First-principles data

## AlGaAu2Ca (I-4m2, No. 119), keeping the CaZn2GaAl lattice
r2SCAN results
ab-plane electron-phonon resistivity at 300 K: 14.18 μΩ-cm
phonon-limited electrical resistivity ρc at 300 K: 22.80 μΩ-cm
λ: 0.645
electron MFP at 300 K: 6.747 nm

## CuAu3 (P4/mmm, No. 123)
r2SCAN results
ab-plane electron-phonon resistivity at 300 K: 3.123 μΩ-cm
phonon-limited electrical resistivity ρc at 300 K: 3.554 μΩ-cm
λ: 0.220
electron MFP at 300 K: 27.43 nm
measured: CuAu3 (Fm-3m): resistivity 2.3 μΩ cm (298 K, disordered, phonon part only); CuAu3 (disordered fcc (A1), Fm-3m): resistivity 2.3 μΩ cm (298 K, phonon part only, residual resistivity subtracted)

## SnZr6Al (P-6m2, No. 187), keeping the MgZr6Sn lattice
PBEsol results
ab-plane electron-phonon resistivity at 300 K: 132.3 μΩ-cm
phonon-limited electrical resistivity ρc at 300 K: 45.06 μΩ-cm
λ: 0.466
electron MFP at 300 K: 3.367 nm

## Ti3N (P6_322, No. 182)
PBEsol results
remark: doubtful
ab-plane electron-phonon resistivity at 300 K: 115.8 μΩ-cm
phonon-limited electrical resistivity ρc at 300 K: 41.20 μΩ-cm
λ: 0.217
electron MFP at 300 K: 4.841 nm

## GaNiV (I4mm, No. 107)
r2SCAN results
ab-plane electron-phonon resistivity at 300 K: 26.25 μΩ-cm
phonon-limited electrical resistivity ρc at 300 K: 17.85 μΩ-cm
λ: 0.371
electron MFP at 300 K: 7.910 nm

## Y2SiTe (I4_1/amd, No. 141)
r2SCAN results
remark: doubtful
ab-plane electron-phonon resistivity at 300 K: 50.16 μΩ-cm
phonon-limited electrical resistivity ρc at 300 K: 39.22 μΩ-cm
λ: 0.106
electron MFP at 300 K: 20.43 nm

## ordered Sr1.5Ca0.5Li (P4/mmm, No. 123), keeping the Sr3CaZn2 lattice
PBEsol results
ab-plane electron-phonon resistivity at 300 K: 25.28 μΩ-cm
phonon-limited electrical resistivity ρc at 300 K: 35.13 μΩ-cm
λ: 0.274
electron MFP at 300 K: 7.647 nm

## AgScY2 (P4mm, No. 99), keeping the Y2ScZn lattice
PBEsol results
ab-plane electron-phonon resistivity at 300 K: 57.13 μΩ-cm
phonon-limited electrical resistivity ρc at 300 K: 124.1 μΩ-cm
λ: 0.680
electron MFP at 300 K: 1.968 nm